Crystal & Space group & Case & Functional & Work function [eV] \\
\hline
Cu$_{3}$BiS$_{4}$ & Pmn2$_{1}$ & (2 3 0) surface plane & DFT-r2SCAN & 5.33 \\
HfTaC2 & R-3m & (10-14) surface & DFT-r2SCAN & 3.46 \\
EuGe2-type CaSi$_{2}$ & P$\bar{3}$m1 & (01$\bar{1}$1) surface plane & DFT-r2SCAN & 3.96 \\
Pt8In & I4/mmm & (100) surface & DFT-r2SCAN & 5.07 \\
MnFeGa & Pnma & (113) surface & DFT-r2SCAN & 4.32 \\
L12 Ni$_{3}$Ge & - & (2 1 1) surface plane & DFT-r2SCAN & 4.64 \\
CaLa3Pt2 & Pmc21 & (010) surface & DFT-r2SCAN & 2.40 \\
Sc$_{3}$GeSe$_{2}$ & Immm & (0 0 1) surface plane & DFT-r2SCAN & 2.94 \\
Pt$_{2}$Rh$_{4}$Ce$_{2}$B & I4/mmm & (1 0 0) surface plane & DFT-r2SCAN & 3.70 \\
C1b CoMnSb & - & (1 1 0) surface plane & DFT-r2SCAN & 4.31 \\
D03 Fe3Ga & Fm-3m & (311) surface & DFT-r2SCAN & 4.00 \\
Er$_{5}$Ge$_{3}$N & P6$_{3}$/mcm & (10$\bar{1}$2) surface plane & r2SCAN+rVV10 & 3.00 \\
Ti2S3 & C2/m & (131) surface & DFT-r2SCAN & 4.50 \\
IrB$_{3}$ & P6$_{3}$/mmc & (10$\bar{1}$1) surface plane & DFT-r2SCAN & 5.07 \\
Sn$_{3}$Zr$_{5}$ & P6$_{3}$/mcm & (0001) surface plane & DFT-r2SCAN & 3.26 \\
Mn$_{5}$SiB$_{2}$ & I4/mcm & (0 0 1) surface plane & DFT-r2SCAN & 4.60 \\